First-principles data

Within PBEsol, the neutral P self-interstitial in SrLa₂P₂Cl₂ (space group Cc, no. 9) (28-atom supercell, referenced to the pure elements) is found to have a formation energy of 1.30 eV.
a (0001)-oriented Mn₃Ir surface (space group P6₃/mmc, no. 194) (4.0-Å-thick slab) was studied in PBEsol (remark: doubtful), where its surface energy equals 2.94 J/m².
Within r²SCAN, a (100)-oriented RuCoSi₂ surface (space group P2₁, no. 4) (9.2-Å-thick slab) is found to have a net magnetic moment of 0.08 μB per atom.
a (111)-oriented RhAl₃ surface (space group Pm-3m, no. 221) (4.4-Å-thick slab) was studied in PBEsol, where its surface energy equals 1.02 J/m².
Within r²SCAN, the (100) surface of ThPt2Si2 (space group P4/nmm) (4.3 Å film) is found to have a density of states within about 0.2 eV of the Fermi level of 0.705 states/eV per atom.
Within PBE, rock-salt YSe (space group Fm-3m) is found to have a density of states within about 0.2 eV of the Fermi level of 0.475 states/eV per atom and a mean Fermi velocity of 8.878 10⁵ m/s.
Within PBE, Zn₃SeS₂ (space group Imm2, no. 44) is found to have a volume of 21.3 Å³ per atom.
The (111) surface of Pd (space group Fm-3m) (6.7 Å film) was studied in PBEsol, where its surface energy equals 1.74 J/m². Measurements on Pd (fcc, Fm-3m) find a mean surface energy of 2.1 J/m².
a (100)-oriented NbAs surface (space group I4₁md, no. 109) (8.6-Å-thick slab) was studied in rev-vdW-DF2 (remark: doubtful: it includes the strain energy of another functional's geometry), where its surface energy equals 2.49 J/m².
Within PBE, a neutral missing C atom (next to 4 Ta and 2 V) in VTaC₂ (space group P4/mmm, no. 123) (32 atoms per supercell) is found to have a density of states within about 0.4 eV of the Fermi level of 0.526 states/eV per atom.
Within BLYP, Sr replacing Ba in BaFe₂PAs (space group I4mm, no. 107) (on 1 of 5 sublattice sites) (remark: doubtful: it includes the strain energy of another functional's geometry) is found to have a substitution energy of 0.13 eV.
a (110)-oriented ScInN₂ surface (space group P4/mmm, no. 123) (4.6-Å-thick slab) was studied in LDA, where its surface energy equals 1.22 J/m².
Within r²SCAN, the (100) surface of Cs2PdI6 (space group I4/mmm) (13.8 Å film) is found to have a mean distance to the nearest neighbour of 2.978 Å, a distance between the film's outermost nuclei of 12.77 Å and a shortest distance between two atoms of 2.655 Å.
Within PET-MAD-S 1.6 (machine-learned potential), Al replacing Sn in cubic Nb₃Sn (on 1 of 8 sublattice sites) is found to have a substitution energy of -0.07 eV.
The (100) surface of RuCuAl4 (space group I422) (5.9 Å film) was studied in PBEsol, where its work function equals 4.27 eV.
Within PBEsol, HfZr₃Ge₂Si₆ (space group C2, no. 5) is found to have a mean distance from Hf to its 10 nearest neighbours of 2.824 Å and a mean distance from Zr to its 10 nearest neighbours of 2.827 Å.